Formula & Space group & Functional & Calculated smallest direct gap [eV] \\
\hline
KMgLaTeO$_6$ & F$\bar{4}$3m & r²SCAN & 3.379 \\
CsNa2CuSe2 & P4mm & PBEsol & 0.446 \\